LuYO4 [Cm, monoclinic] was studied in TM (remark: doubtful), where its effective mass of electrons equals 1.02 m_0.
Within r2SCAN, Si2CGe [Cmm2, orthorhombic] is found to have a longest C bond length in the first coordination shell of 2.066 Å.
Within PBEsol, Cs2InH5 [P4/mmm, tetragonal] (-1% [110] uniaxial strain) is found to have an effective mass of electrons of 0.39 m_0.
Nb4Au [Fmmm] was studied in PBEsol, where its density of states N(E) averaged over approximately E_F ± 0.2 eV equals 0.873 states/eV per atom.